DFT results

A F–Si defect pair (F_O–Si_Hf) in HfO2 (hafnium dioxide) (space group Pca2_1, no. 29) (in its lowest form at each charge) was studied in r2SCAN meta-GGA (remark: not checked against measurements), where its ΔV_rel (q = -1, EF = EV) equals 9.3 Å^3, its relaxation volume of the defect with charge -1, electron chemical potential at the CBM equals 7.6 Å^3, its strain derivative of the defect formation energy, dE_f/dε, for biaxial tension in the (001) plane, q = -1, EF at the VBM equals -159 meV/% and its strain derivative of the defect formation energy under uniaxial tension along [100], charge state -1, Fermi level at the VBM equals -33 meV/%. Within scalar-relativistic CCSD(T), an isolated neutral Al–Cu atom pair (lowest electronic state found, relative to the separate atoms) (remark: not checked against measurements) is found to have a pair interaction energy at an interatomic distance of 1.1 Å of 33.75 eV, a pair interaction energy at an interatomic distance of 1.2 Å of 21.42 eV, a pair interaction energy at an interatomic distance of 1.3 Å of 13.70 eV, a pair interaction energy at an interatomic distance of 1.4 Å of 8.395 eV, a pair interaction energy at an interatomic distance of 1.5 Å of 4.824 eV and a pair interaction energy at an interatomic distance of 1.6 Å of 2.362 eV. Within HISS, substitutional N on the O site in amorphous Ga-Zn-O (Ga:Zn = 1:5) (at an O site originally bonded to Ga at 1.82 Å, Ga at 1.84 Å, Zn at 1.98 Å) (remark: a learned potential made the glass; not checked against measurements, and a related check on crystals missed; one site in one model) is found to have an E_CBM - E(+1/-1) of 2.26 eV and an E(+1/-1) - E_VBM of 1.13 eV. Within HSE06 hybrid DFT, Nb incorporated on the Si sublattice in α-quartz silicon(IV) oxide (net spin 0 μB at charge +1 and 1 μB at charge 0) (remark: the carrier changes its orbital on the way; such barriers missed their lab check, and real ones can be far lower) is found to have a Marcus activation energy for electron capture by the defect in charge state +1 of 0.46 eV, an Eb,p (classical, CC diagram, q = 0 before capture) of 2.25 eV and a Marcus barrier for hole capture in charge state 0 of 1.86 eV.